strontium lanthanum gold silicide SrLaAuSi3 (Fmmm, No. 69) / DFT-r2SCAN / mean interband ε2 from 800 to 2500 nm 16
intermetallic Hf3Fe2Zn3 (P-62m, No. 189) / DFT-r2SCAN / states at Fermi level with spin-orbit coupling 0.54 per eV per atom / cohesive energy with spin-orbit coupling 4.09 eV/atom
yttrium titanium germanide YTiGe (P4/nmm, No. 129) / DFT-r2SCAN / interband ε2 (0.5 eV) 14 / interband ε2 (0.75 eV) 15 / interband ε2 (1 eV) 16 / interband ε2 (1.25 eV) 22 / interband ε2 (1.5 eV) 18 / interband ε2 (2 eV) 19
Sr2CuRhO5 (Cmc21) / DFT-r2SCAN / net magnetic moment 0.00 μB per atom
Fr3ThF7 (Cm) / DFT-r2SCAN / formation energy -3.62 eV per atom
intermetallic Ca3Mg4Zn4 (Immm, No. 71) / DFT-r2SCAN / width of hyperbolic range 0.00 eV / mean interband ε2 from 800 to 2500 nm 36
C26H30N2NiO4P2S4 (P-1) / r2SCAN+rVV10 / electrons per atom (filled shells, C 2p) 2.8 / band centre from the valence band top (filled shells, C 2p) -5.84 eV / electrons per atom (filled shells, P 3p) 1.7 / band centre from the valence band top (filled shells, P 3p) -5.73 eV / electrons per atom (filled shells, O 2p) 4.3 / band centre from the valence band top (filled shells, O 2p) -5.32 eV
intermetallic NiCu (P-3m1, No. 164) / DFT-r2SCAN / interband ε2 (0.5 eV) 107 / interband ε2 (0.75 eV) 64 / interband ε2 (1 eV) 38 / interband ε2 (1.25 eV) 31 / interband ε2 (1.5 eV) 24 / interband ε2 (2 eV) 20
intermetallic NiInGa2 (Cmcm, No. 63) / DFT-r2SCAN / resistivity times mean free path along worst axis 16.2 ×10⁻¹⁶ Ω m²
yttrium zinc boride Y2ZnB2 (Cmmm, No. 65) / DFT-r2SCAN / volume 16.6 Å³ per atom
C21H14O2Se (P1, No. 1) / DFT-HSE06 / computed least direct gap 3.13 eV / computed band gap with spin-orbit coupling 3.10 eV
BaPSb2 (C2/m, No. 12) / r2SCAN+rVV10 / nearest neighbours (P–P) 2.20 Å / nearest neighbours (Sb–P) 2.54 Å / nearest neighbours (Ba–P) 3.43 Å
intermetallic Hf5Mn4Cu (P4/mmm, No. 123) / DFT-r2SCAN / electrons per atom (filled shells, Hf 5d) 3.2 / band centre from the Fermi level (filled shells, Hf 5d) -2.11 eV / electrons per atom (filled shells, Mn 3d) 5.8 / band centre from the Fermi level (filled shells, Mn 3d) -1.92 eV / electrons per atom (filled shells, Cu 3d) 9.6 / band centre from the Fermi level (filled shells, Cu 3d) -3.57 eV
cerium palladium germanide CePd5Ge3 (Pnma, No. 62) / DFT-r2SCAN / mean Bader basin volume (Ce) 20.3 Å³ / mean Bader basin volume (Pd) 17.6 Å³ / mean Bader basin volume (Ge) 15.2 Å³
CrIn2O8Te (Cmmm, No. 65) / DFT-r2SCAN / mean electron effective mass 18.00 electron masses
intermetallic SrCu2Ga (Pmmn, No. 59) / DFT-r2SCAN / daylight through a 10 nm film 41 % / width of hyperbolic range 0.21 eV / mean interband ε2 from 800 to 2500 nm 29
calcium zinc arsenide CaZnAs (C2/m, No. 12) / DFT-r2SCAN / elastic constant (C11) 135 GPa / elastic constant (C12) 23.3 GPa / elastic constant (C13) 35.9 GPa / elastic constant (C22) 97.8 GPa / elastic constant (C23) 43.3 GPa / elastic constant (C33) 73.5 GPa
intermetallic MnCoPtZn (F-43m, No. 216) / DFT-r2SCAN / absorption of a small sphere in water (400 to 700 nm) 13 μm²/μm³ / absorption of a small sphere in water (700 to 1350 nm) 4.8 μm²/μm³
Cd2DyO6Sb (R3, No. 146) / DFT-r2SCAN / formation energy -2.10 eV per atom
lanthanum magnesium platinum germanide LaMg2PtGe (I4mm, No. 107) / DFT-r2SCAN / mean Bader charge (La) 1.59 e / mean Bader charge (Mg) 1.50 e / mean Bader charge (Pt) -2.61 e / mean Bader charge (Ge) -1.98 e
FeRuIr4 (Cmc21) / DFT-r2SCAN / mean Bader basin volume (Fe) 9.6 Å³ / mean Bader basin volume (Ru) 13.4 Å³ / mean Bader basin volume (Ir) 15.0 Å³
V2CP MAX phase (P63/mmc) / DFT-r2SCAN / permittivity at 633 nm (ε1) 2.3 / permittivity at 633 nm (ε2) 20
ClPS2Sr4 (I4/mmm, No. 139) / r2SCAN+rVV10 / distance to the next valence band 0.00 eV
potassium thorium tin telluride K2ThSnTe4 (P2/m, No. 10) / r2SCAN+rVV10 / energy above hull 12 meV/atom / cohesive energy 3.87 eV/atom / density 5.27 g/cm³ / formation energy with spin-orbit coupling -1.155 eV/atom